First-principles data

Calculations on a pair made of an Al-on-Hf substitution and an O-site vacancy (Al_Hf–V_O) in monoclinic hafnium oxide (charge +2, spin 1/2, on the O site with 3 Hf at a mean 2.08 Å, about C1 symmetry, nucleus: Hf with 7 O at 2.03 to 2.25 Å, 4.69 Å from the atom with the most spin) with HSE06 (remark: the isotropic part lacks core polarization) yield a ¹⁷⁷Hf Fermi contact hyperfine interaction of 3.28 MHz and a ¹⁷⁷Hf anisotropic hyperfine parameter b (A∥ = a + 2b) of 0.99 MHz.